{"compound": "GaAl7N8", "space_group": "Cm", "system": "Ta on Al's site, an ordered alloy, on the 4b site with 4 N neighbours at a mean 1.89 Å", "method": "DD-RSH-CAM", "minimum Ta–N interatomic distance in charge state +2 [Å]": 1.93, "off-center displacement of Ta (charge state +2) [Å]": 0.05, "minimum Ta–N interatomic distance in charge state +1 [Å]": 1.94, "off-center displacement of Ta (charge state +1) [Å]": 0.16, "minimum Ta–N interatomic distance in charge state 0 [Å]": 2.03, "off-center displacement of Ta (charge state 0) [Å]": 0.28}
{"compound": "YAl3N4", "space_group": "Cm", "system": "Y-site Ta (Ta_Y), ordered alloy", "method": "DD-RSH-CAM", "minimum Ta–N interatomic distance in charge state +2 [Å]": 1.90, "off-center displacement of Ta (charge state +2) [Å]": 0.03, "minimum Ta–N interatomic distance in charge state +1 [Å]": 1.94, "off-center displacement of Ta (charge state +1) [Å]": 0.17, "minimum Ta–N interatomic distance in charge state 0 [Å]": 1.94, "off-center displacement of Ta (charge state 0) [Å]": 0.27}
{"compound": "ScAl7N8", "space_group": "Cm", "system": "Sc-site Ta (Ta_Sc), ordered alloy", "method": "r²SCAN", "minimum Ta–N interatomic distance in charge state 0 [Å]": 2.04, "off-center displacement of Ta (charge state 0) [Å]": 0.26, "minimum Ta–N interatomic distance in charge state -1 [Å]": 1.94, "off-center displacement of Ta (charge state -1) [Å]": 0.30}
{"compound": "InAl7N8", "space_group": "Cm", "system": "interstitial Ta, an ordered alloy", "method": "r²SCAN", "remark": "this charge state isn't settled", "minimum Ta–N interatomic distance in charge state +5 [Å]": 1.98, "minimum Ta–N interatomic distance in charge state +4 [Å]": 1.91, "minimum Ta–N interatomic distance in charge state +3 [Å]": 2.06, "minimum Ta–N interatomic distance in charge state +2 [Å]": 2.08, "minimum Ta–N interatomic distance in charge state +1 [Å]": 2.04, "minimum Ta–N interatomic distance in charge state 0 [Å]": 2.07}